| formula | symmetry | case | functional | result |
|---|---|---|---|---|
| MnTiCu | P4/nmm, #129 | - | PET-OMat-S (machine-learned potential) | elastic constant C44 84.95 GPa; Poisson's ratio (Hill average) 0.329; longitudinal speed of sound in a polycrystal 4.981 km/s; transverse speed of sound in a polycrystal 2.516 km/s; elastic Debye temperature 350.2 K |
| CaBi2HfO6 | R3, #146 | - | MACE-MPA-0 (machine-learned potential) | elastic constant C44 32.51 GPa; Poisson's ratio (Hill average) 0.341; longitudinal speed of sound in a polycrystal 3.952 km/s; transverse speed of sound in a polycrystal 1.943 km/s; elastic Debye temperature 261.3 K |
| Na3CrO4 | I-42m, #121 | - | CHGNet 0.3.0 (machine-learned potential) | elastic constant C44 3.46 GPa; Poisson's ratio (Hill average) 0.409; longitudinal speed of sound in a polycrystal 4.126 km/s; transverse speed of sound in a polycrystal 1.615 km/s; elastic Debye temperature 224.2 K |
| VCu | P4/mmm | - | PBEsol | elastic constant C44 116.0 GPa |
| HfTaAl | P63/mmc | on the lattice of TiTaAl | PET-OMAD-S (machine-learned potential) | elastic constant C44 64.75 GPa; Poisson's ratio (Hill average) 0.314; longitudinal speed of sound in a polycrystal 4.785 km/s; transverse speed of sound in a polycrystal 2.493 km/s; elastic Debye temperature 327.2 K |
| ordered NaIn0.5Al0.5Se2 | I-4, #82 | - | PET-OMat-S (machine-learned potential) | elastic constant C44 15.44 GPa; Poisson's ratio (Hill average) 0.343; longitudinal speed of sound in a polycrystal 3.359 km/s; transverse speed of sound in a polycrystal 1.643 km/s; elastic Debye temperature 178.1 K |
| zinc metasilicate | R32, #155 | - | rigid-ion Morse (force field) | elastic constant C44 44.20 GPa; Poisson's ratio (Hill average) 0.349; longitudinal speed of sound in a polycrystal 7.784 km/s; transverse speed of sound in a polycrystal 3.747 km/s; elastic Debye temperature 603.9 K |
| LiHfIrSn | F-43m, #216 | - | LDA | elastic constant C44 115.0 GPa; Poisson's ratio (Hill average) 0.285; longitudinal speed of sound in a polycrystal 4.646 km/s; transverse speed of sound in a polycrystal 2.548 km/s; elastic Debye temperature 336.5 K |